First-principles data

Calculations on a free pair of neutral sodium and zirconium atoms (CM-frame energies, classical scattering off the repulsive wall of the lowest electronic state found) with scalar-relativistic CCSD(T) (remark: not checked against measurements; less sure, as one determinant describes the pair poorly) yield a momentum-transfer cross section (at 100 eV) of 3.46 Å², a momentum-transfer cross section (at 300 eV) of 1.90 Å², a momentum-transfer cross section (at 1000 eV) of 0.946 Å² and a momentum-transfer cross section (at 3000 eV) of 0.435 Å².
With scalar-relativistic r2SCAN, we obtain for a free pair of neutral neon and lutetium atoms (CM-frame energies, classical scattering off the repulsive wall of the lowest electronic state found) (remark: not checked against measurements) a momentum-transfer cross section (at 100 eV) of 3.25 Å², a momentum-transfer cross section (at 300 eV) of 1.91 Å², a momentum-transfer cross section (at 1000 eV) of 1.01 Å² and a momentum-transfer cross section (at 3000 eV) of 0.500 Å².